First-principles data

DFT (PBEsol) predicts that Sr3CaS3O (P4/mmm) (remark: doubtful: the cell and its end members may not have kept one structure) has an energy of mixing from Sr3CaO4 and Sr3CaS4 in the Pm-3m structure of 166.2 meV/atom.

MS2 gives Zr2InAlC (P4/mmm) (remark: doubtful: it includes the strain energy of another functional's geometry) an energy of formation of -0.42 eV/atom.

r2SCAN meta-GGA predicts that TiCr₅ intermetallic (C2/m) has a volume of 12.0 Å³/atom.

DD-RSH-CAM predicts that Na₃Ca₃P₂Sb (P-62m) (on the lattice of Na3Sr3P2Sb) has a calculated band gap of 1.15 eV.

DFT (PBEsol) predicts that VAu (P4/nmm) has a density of states within about 0.2 eV of the Fermi level of 1.154 states/eV per atom, a spin polarisation near the Fermi level of 10.80 %, a shear modulus (Hill average) of 41.71 GPa, a Young's modulus (Hill average) of 116.7 GPa, an elastic constant C11 of 215.2 GPa and an elastic constant C12 of 194.1 GPa.

DFT (PBEsol) predicts that rubidium potassium technetium oxide (Rb₂KTcO₄) (I-4) (at 2.5 GPa) (remark: doubtful) has a mean electronic relative permittivity of 3.535 and a long-wavelength refractive index (mean over directions) of 1.880.

r2SCAN meta-GGA predicts that HfSiC₂ (P3m1) has a mean electron mass of 0.35 m_e.

PET-OMAD-S (machine-learned potential) predicts that SrAg₂Al₃ intermetallic (P6/mmm) has an elastic constant C44 of 44.25 GPa, a Poisson's ratio (Hill average) of 0.251, a longitudinal speed of sound in a polycrystal of 4.891 km/s, a transverse speed of sound in a polycrystal of 2.820 km/s and an elastic Debye temperature of 345.0 K.

Stillinger-Weber (force field) predicts that CdHgS2 (P3m1) (-1.2% biaxial strain in the (0001) plane) has a volume of 24.6 Å³/atom.

TM gives Mg₃Cu₂In intermetallic (P4/mmm) a volume of 17.2 Å³/atom.

SevenNet-l3i5 (machine-learned potential) gives Ni₂CuAl intermetallic (P4/mmm) a lowest optical phonon at the zone centre (negative if imaginary) of 181.0 cm⁻¹.

HSE12s+SOC predicts that Cu4SnAs10 (R3m) has a calculated band gap of 0.61 eV.